Calculated properties

rock-salt scandium monobismuthide in Fm$\bar{3}$m | DFT (LDA) | volume: 25 Å³/atom
CdS$_{5}$Sn$_{4}$ in I4/mmm | vdW-DF-C09 | volume: 24 Å³/atom
tetragonal rutile tin(IV) oxide | DFT (r2SCAN) | bulk modulus: 207 GPa [experiment: bulk modulus = 218 GPa (cassiterite, isothermal)]
GeO$_{8}$PbSi$_{2}$ in P3 | DFT (r2SCAN) | volume: 18 Å³/atom